Computed values

1. CaGa<sub>2</sub>GeO<sub>6</sub> (#148), at a pressure of 3 GPa: DFT (PBEsol) V/N 11.7 Å3/atom
2. ordered Sr<sub>0.5</sub>Ca<sub>0.5</sub>NbO<sub>3</sub> (#121): DFT (PBEsol) mass per unit volume 5.417 g/cc, mean distance to the closest neighbouring atom 2.123 angstrom, unit-cell parameter a 5.580 angstrom, lattice constant c 8.062 angstrom, avg. NN distance at the Nb site (6 neighbors) 2.015 angstrom
3. Al3PAs2 (Imm2): r2SCAN meta-GGA K<sub>0</sub> 81 GPa
4. CTeZn<sub>3</sub> (#47), at a pressure of 16 GPa: DFT-LDA DOS near E<sub>F</sub> (about ±0.2 eV) 0.196 states/eV per atom